SnBaF6 [F-43m]
functional: r2SCAN meta-GGA
density ρ: 4.32 g/cc
E_coh: 4.56 eV atom⁻¹

Cr2SiO4 [Fddd], (111) face
functional: r2SCAN meta-GGA
γ_surf: 0.84 J m⁻²

MnCa3C [Pmmm]
functional: r2SCAN meta-GGA
magnetic moment per atom: 0.00 μB/atom

ZrPd2CoO6 [C2/m]
functional: r2SCAN+U
remark: the magnetic order is undecided
magnetic moment per atom: 0.00 μB/atom

GaThSi [P-4m2]
functional: r2SCAN meta-GGA
bulk modulus: 106 GPa

BaNb2Co2As4 [Imma]
functional: r2SCAN+rVV10
density ρ: 6.67 g/cc
formation energy ΔEcp relative to the most competing phases: 102 meV per atom
E_coh: 4.84 eV atom⁻¹
N(EF): 0.51 per eV per atom

Hf4S5 [Cm]
functional: r2SCAN+rVV10
density ρ: 8.78 g/cc
formation energy ΔEcp relative to the most competing phases: 68 meV per atom
E_coh: 6.38 eV atom⁻¹
N(EF): 0.22 per eV per atom

AlFe4Ge2Si4 [I4/mmm], non-spin-polarized
functional: r2SCAN meta-GGA
volume: 13.3 A^3/atom

Zr2GeO6 [C2/c]
functional: r2SCAN meta-GGA
volume: 10.8 A^3/atom

NbCu3Te4 [P-42m]
functional: r2SCAN+rVV10
ΔEf: -0.16 eV atom⁻¹

LiSiON [Pca21]
functional: r2SCAN meta-GGA
ΔEf: -2.04 eV atom⁻¹

RhMn2Te6 [P-31m]
functional: r2SCAN+rVV10
ΔEf: -0.41 eV atom⁻¹

ZrAl4Mg2SiN8 [P1]
functional: r2SCAN meta-GGA
volume: 11.3 A^3/atom

La2TiAu4O2 [Ccce]
functional: r2SCAN meta-GGA
ΔEf: -1.65 eV atom⁻¹

ZnTeO3 [R-3]
functional: r2SCAN+rVV10
shear elastic modulus: 25.5 GPa
Young's modulus (Y): 63.4 GPa

VBaO3 [R-3m], double counting: following, bands: r2scan, kelvin: 600
functional: r2SCAN+DMFT at 600 K
DMFT magnetic-ion character of the band-edge states (lesser of the two edge values, 0 if there is no gap or a broad band defines it): 0.00 %